First-principles data

gas-phase dissociative electron attachment e⁻ + Ga(allyl)Me → Ga(allyl)⁻ (rearranged) + CH3 by CCSD(T)//ωB97X-D3(BJ) (remark: not checked against measurements) → thermodynamic threshold (T = 0 K) 1.17 eV
the gas-phase ion-pair formation e⁻ + MoCl5(NHtBu) → MoCl5⁻ + NHtBu⁺ (rearranged) + e⁻ by r2SCAN-D4//ωB97X-D3(BJ) (remark: not checked against measurements; the neutral has a lower form) → thermodynamic threshold (T = 0 K) 2.64 eV
electron-attachment-induced cleavage of vapor-phase InF$_2$Br into neutral InF$_2$ and the atomic bromine anion by ωB97M-V//ωB97X-D3(BJ) (remark: not checked against measurements) → thermodynamic threshold (T = 0 K) -0.16 eV
dissociative ionization of gaseous TaF$_5$(CO) into TaF$_4$(CO) + F⁺ + 2 e⁻ by electron impact by PBE0-D3(BJ)//ωB97X-D3(BJ) (remark: not checked against measurements) → thermodynamic threshold (T = 0 K) 23.09 eV
electron-induced dipolar dissociation of gaseous TaFCl$_4$ into Cl⁻ and TaFCl$_3$⁺ by B2GP-PLYP-D3(BJ)//ωB97X-D3(BJ) (remark: not checked against measurements) → thermodynamic threshold (T = 0 K) 7.55 eV
the gas-phase dissociative electron attachment e⁻ + SiFCl2I → SiFClI⁻ + Cl by ωB97M-V//ωB97X-D3(BJ) (remark: not checked against measurements) → thermodynamic threshold (T = 0 K) 1.63 eV
capture of a free electron by vapor-phase SbH$_2$(SiH$_3$) with dissociation to SbH$_2$⁻ + SiH$_3$ by B2GP-PLYP-D3(BJ)//ωB97X-D3(BJ) (remark: not checked against measurements) → thermodynamic threshold (T = 0 K) 1.20 eV
electron-attachment-induced cleavage of vapor-phase WO$_2$Cl$_2$ into neutral WO$_2$Cl and the atomic chlorine anion by ωB97M-V//ωB97X-D3(BJ) (remark: not checked against measurements) → thermodynamic threshold (T = 0 K) 0.96 eV
gas-phase dissociative electron attachment e⁻ + Si(SiMe3)F2 → Si(SiMe3)F + F⁻ by CCSD(T)//ωB97X-D3(BJ) (remark: not checked against measurements) → thermodynamic threshold (T = 0 K) 2.20 eV
dissociative electron ionisation of an isolated TeCl$_2$ molecule into TeCl⁺, atomic chlorine and 2 outgoing electrons by r2SCAN-D4//ωB97X-D3(BJ) (remark: not checked against measurements) → thermodynamic threshold (T = 0 K) 11.34 eV
gas-phase dissociative electron attachment e⁻ + Mo(NtBu)2Cl2 → Mo(NtBu)Cl2 + NtBu⁻ by PBE0-D3(BJ)//ωB97X-D3(BJ) (remark: not checked against measurements; the double hybrid and the other functionals disagree) → thermodynamic threshold (T = 0 K) 4.09 eV
the gas-phase dissociative electron attachment e⁻ + Ir(CO) → Ir⁻ + CO by CCSD(T)//ωB97X-D3(BJ) (remark: not checked against measurements) → thermodynamic threshold (T = 0 K) 1.05 eV
dissociative electron ionisation of an isolated TaF$_2$(NH$_2$) molecule into TaF(NH$_2$)⁺, atomic fluorine and 2 outgoing electrons by ωB97M-V//ωB97X-D3(BJ) (remark: not checked against measurements; a ground state's spin is unsure) → thermodynamic threshold (T = 0 K) 13.85 eV
SbH$_2$⁻ formation from gaseous SbH$_2$(SiH$_3$) by electron-induced dipolar dissociation with loss of SiH$_3$⁺ by B2GP-PLYP-D3(BJ)//ωB97X-D3(BJ) (remark: not checked against measurements) → thermodynamic threshold (T = 0 K) 9.21 eV
gas-phase dissociative ionization e⁻ + ZnMe(OEt) → ZnMe⁺ + OEt + 2 e⁻ by CCSD(T)//ωB97X-D3(BJ) (remark: not checked against measurements; a structure keeps a stray imaginary mode) → thermodynamic threshold (T = 0 K) 11.16 eV
electron-induced dipolar dissociation of gaseous WO$_2$(NH$_2$)$_2$ into WO$_2$(NH$_2$)⁺ and NH$_2$⁻ by PBE0-D3(BJ)//ωB97X-D3(BJ) (remark: not checked against measurements) → thermodynamic threshold (T = 0 K) 12.37 eV
gas-phase ion-pair formation e⁻ + SbH2(tBu) → SbH(tBu)⁺ (rearranged) + H⁻ + e⁻ by CCSD(T)//ωB97X-D3(BJ) (remark: not checked against measurements) → thermodynamic threshold (T = 0 K) 9.66 eV
gas-phase reaction e + SO → S⁺ + O + 2e by PBE0-D3(BJ)//ωB97X-D3(BJ) (remark: not checked against measurements) → thermodynamic threshold (T = 0 K) 15.80 eV
electron-attachment-induced cleavage of vapor-phase NbCl$_4$(NCO) into neutral NbCl$_3$(NCO) and the atomic chlorine anion by PBE0-D3(BJ)//ωB97X-D3(BJ) (remark: not checked against measurements) → thermodynamic threshold (T = 0 K) -0.52 eV
the gas-phase ion-pair formation e⁻ + ZnEt2(thf) → ZnEt(thf)⁺ + C2H5⁻ + e⁻, thf: tetrahydrofuran by r2SCAN-D4//ωB97X-D3(BJ) (remark: not checked against measurements) → thermodynamic threshold (T = 0 K) 8.01 eV
the gas-phase dissociative electron attachment e⁻ + MoO2(OMe) → MoO(OMe)⁻ + O by PBE0-D3(BJ)//ωB97X-D3(BJ) (remark: not checked against measurements) → thermodynamic threshold (T = 0 K) 5.32 eV
dissociative electron ionisation of an isolated RuH(PF$_3$)$_3$ molecule into Ru(PF$_3$)$_3$⁺, atomic hydrogen and 2 outgoing electrons by PBE0-D3(BJ)//ωB97X-D3(BJ) (remark: not checked against measurements) → thermodynamic threshold (T = 0 K) 10.06 eV
the gas-phase dissociative ionization e⁻ + As(SiH3) → As⁺ + SiH3 + 2 e⁻ by PBE0-D3(BJ)//ωB97X-D3(BJ) (remark: not checked against measurements; an atom's spin-orbit lowering may be too small) → thermodynamic threshold (T = 0 K) 12.29 eV
the gas-phase dissociative ionization e⁻ + InF3(PMe3) → InF3 + PMe3⁺ + 2 e⁻ by B2GP-PLYP-D3(BJ)//ωB97X-D3(BJ) (remark: not checked against measurements) → thermodynamic threshold (T = 0 K) 9.43 eV
gas-phase dissociative ionization e⁻ + CuH(dmap) → Cu(dmap)⁺ + H + 2 e⁻, dmap: 1-dimethylamino-2-propoxo by PBE0-D3(BJ)//ωB97X-D3(BJ) (remark: not checked against measurements) → thermodynamic threshold (T = 0 K) 9.20 eV
the gas-phase dissociative electron attachment e⁻ + HOCO → CO + OH⁻, parent molecule: hydroxyformyl radical by PBE0-D3(BJ)//ωB97X-D3(BJ) (remark: not checked against measurements) → thermodynamic threshold (T = 0 K) -0.19 eV
dissociative electron ionisation of an isolated AlH$_2$F molecule into AlH$_2$⁺, atomic fluorine and 2 outgoing electrons by r2SCAN-D4//ωB97X-D3(BJ) (remark: not checked against measurements) → thermodynamic threshold (T = 0 K) 13.93 eV
electron-induced dipolar dissociation of gaseous NbOBr$_3$ into O⁻ and NbBr$_3$⁺ by B2GP-PLYP-D3(BJ)//ωB97X-D3(BJ) (remark: not checked against measurements) → thermodynamic threshold (T = 0 K) 13.99 eV
the gas-phase dissociative ionization e⁻ + 4-MeC6H4NH2 → C6H6N⁺ (SMILES Nc1cc[c]cc1) + CH3 + 2 e⁻, parent molecule: 4-methylaniline by ωB97M-V//ωB97X-D3(BJ) → thermodynamic threshold (T = 0 K) 12.02 eV
electron-attachment-induced cleavage of vapor-phase MoO(OH)$_2$ into neutral Mo(OH)$_2$ and the atomic oxygen anion by B2GP-PLYP-D3(BJ)//ωB97X-D3(BJ) (remark: not checked against measurements; a ground state's spin is unsure) → thermodynamic threshold (T = 0 K) 5.53 eV
gas-phase ion-pair formation e⁻ + Ir(Me-amd)(cod) → Ir(cod)⁺ + Me-amd⁻ + e⁻, Me-amd: N,N'-dimethylacetamidinato, cod: 1,5-cyclooctadiene by B2GP-PLYP-D3(BJ)//ωB97X-D3(BJ) (remark: not checked against measurements) → thermodynamic threshold (T = 0 K) 9.09 eV
gas-phase ion-pair formation e⁻ + GaH2Ph → GaHPh⁺ + H⁻ + e⁻ by B2GP-PLYP-D3(BJ)//ωB97X-D3(BJ) (remark: not checked against measurements) → thermodynamic threshold (T = 0 K) 9.09 eV